Task: estimate the optB88-vdW//rev-vdW-DF2 result for the conversion of Ru(acac)2(CO)2* to co-adsorbed Ru(CH3C(O)CHC(CH2)O)(acac)(CO)2* and H* on Ru(10-15) covered beforehand with 4.1 CH3 per nm² (1.69 nm² cell, acac: acetylacetonate) (remark: the same calculation in rev-vdW-DF2 missed its lab check on clean surfaces' barriers; it binds differently on the clean surface).
Answer: change in apparent activation energy relative to the clean surface, both measured from the gas phase 1.12 eV